Calculated properties

Crystal  Symmetry  measured  Method  Bulk modulus [GPa]
SnPb3S4  Pm-3m  -  DFT-LDA  66
ordered In0.6Ga0.4P0.2As0.8  R3m  -  PET-OMat-S (machine-learned potential)  52
ordered In0.6Ga0.2Al0.2As  R3m  -  GGA-PBEsol  60
Hf2ZrSnSi4O16  P-4m2  -  SevenNet-0 (machine-learned potential)  205
lithium zinc antimonide (LiZnSb)  F-43m  -  PET-MAD-S 1.6 (machine-learned potential)  43
Bi8O8Te3Se  C2/m  -  SevenNet-l3i5 (machine-learned potential)  68
ordered SnS1.25Se0.75  Pm  -  MACE-MPA-0+D3(BJ) (machine-learned potential)  35
B2 AlCo  Pm-3m  bulk modulus 162 GPa (CsCl type)  PET-OMat-S (machine-learned potential)  176